First-principles data

formula & space group & case & method & remark & κ_lat (a axis) [W/(m·K)] & lattice thermal conductivity along the b axis [W/(m·K)] & phonon thermal conductivity parallel to c [W/(m·K)] \\
\hline
Ba3Ta2MoO9 & P-3m1, no. 164 & 600 K & r²SCAN+U & metallic, and in good metals electrons carry most of the heat; the lattice part leaves out scattering by electrons, so may be too high & 4.2 & 4.2 & 4.2 \\
LaAuO3 & P2_1/m, no. 11 & 300 K & r2SCAN & - & 8.0 & 14 & 10 \\